Computed values

## LaPtAu in C2/m
DFT (r2SCAN) results
5d-projected local density of states at the Fermi level per eV per lanthanum atom: 0.76
4f-projected local density of states at the Fermi level per eV per lanthanum atom: 0.076
5d-projected local density of states at the Fermi level per eV per platinum atom: 0.21
5d-projected local density of states at the Fermi level per eV per gold atom: 0.054

## rhombohedral SnIn$_2$Au$_4$ in R$\bar{3}$m
DFT (r2SCAN) results
5d-projected local density of states at the Fermi level per eV per gold atom: 0.068
5s-projected local density of states at the Fermi level per eV per indium atom: 0.13
5p-projected local density of states at the Fermi level per eV per indium atom: 0.34
5s-projected local density of states at the Fermi level per eV per tin atom: 0.070
5p-projected local density of states at the Fermi level per eV per tin atom: 0.49

## La2RhZn3 in Pmm2
DFT (r2SCAN) results
5d-projected local density of states at the Fermi level per eV per lanthanum atom: 1.12
4f-projected local density of states at the Fermi level per eV per lanthanum atom: 0.13
4d-projected local density of states at the Fermi level per eV per rhodium atom: 0.30
3d-projected local density of states at the Fermi level per eV per zinc atom: 0.011

## rhombohedral Sc$_2$GeTe in R$\bar{3}$m
DFT (r2SCAN) results
3d-projected local density of states at the Fermi level per eV per scandium atom: 0.17
4s-projected local density of states at the Fermi level per eV per germanium atom: 0.00
4p-projected local density of states at the Fermi level per eV per germanium atom: 0.095
5s-projected local density of states at the Fermi level per eV per tellurium atom: 0.00
5p-projected local density of states at the Fermi level per eV per tellurium atom: 0.064

## orthorhombic SnGa$_6$Mg in Amm2
DFT (r2SCAN) results
4s-projected local density of states at the Fermi level per eV per gallium atom: 0.094
4p-projected local density of states at the Fermi level per eV per gallium atom: 0.29
5s-projected local density of states at the Fermi level per eV per tin atom: 0.086
5p-projected local density of states at the Fermi level per eV per tin atom: 0.35

## orthorhombic Ga$_2$InAg$_4$ in Cmmm
DFT (r2SCAN) results
4d-projected local density of states at the Fermi level per eV per silver atom: 0.061
5s-projected local density of states at the Fermi level per eV per indium atom: 0.080
5p-projected local density of states at the Fermi level per eV per indium atom: 0.48
4s-projected local density of states at the Fermi level per eV per gallium atom: 0.082
4p-projected local density of states at the Fermi level per eV per gallium atom: 0.44

## tetragonal ScEuGe in I4/mmm
DFT (r2SCAN) results
5d-projected local density of states at the Fermi level per eV per europium atom: 0.086
4f-projected local density of states at the Fermi level per eV per europium atom: 0.58
3d-projected local density of states at the Fermi level per eV per scandium atom: 0.24
4s-projected local density of states at the Fermi level per eV per germanium atom: 0.001
4p-projected local density of states at the Fermi level per eV per germanium atom: 0.094

## orthorhombic titanium monoantimonide in Cmcm
DFT (r2SCAN) results
3d-projected local density of states at the Fermi level per eV per titanium atom: 0.96
5s-projected local density of states at the Fermi level per eV per antimony atom: 0.008
5p-projected local density of states at the Fermi level per eV per antimony atom: 0.12